Computed values

formula, case, functional, remark, result
gaseous CF3SO3H⁻, "doublet, in loosely held pieces, anion of: trifluoromethanesulfonic acid", ωB97X-D3(BJ), -, shortest d(C–F) 1.335 Å; C–S interatomic distance 1.814 Å; shortest d(S–O) 1.442 Å; shortest d(O–H) 1.576 Å
gaseous CF3SF5⁺, "doublet, in loosely held pieces, cation of: trifluoromethylsulfur pentafluoride", ωB97X-D3(BJ), -, shortest d(C–F) 1.302 Å; S–C interatomic distance 3.681 Å; shortest d(S–F) 1.502 Å
gaseous CF3CH2CHF2⁻, "doublet, rearranged, anion of: 1,1,1,3,3-pentafluoropropane", ωB97X-D3(BJ), the ion is at best metastable, shortest d(C–F) 1.364 Å; shortest d(C–H) 1.089 Å; shortest C-C distance 1.447 Å
gaseous CF2I2⁺, "doublet, rearranged, cation of: difluorodiiodomethane", ωB97X-D3(BJ), -, shortest d(C–F) 1.306 Å; shortest d(C–I) 2.147 Å
gaseous CH2FCF2⁻, "singlet, in loosely held pieces, anion of: 1,1,2-trifluoroethyl radical", ωB97X-D3(BJ), -, shortest d(C–F) 1.338 Å; C-C internuclear distance 1.309 Å; shortest d(C–H) 1.086 Å
gaseous C2F5CN⁺, "doublet, much stretched, cation of: pentafluoropropionitrile", ωB97X-D3(BJ), DFT may falsely share the charge between the ion's pieces, shortest d(C–F) 1.273 Å; shortest C-C distance 1.429 Å; shortest d(C–N) 1.152 Å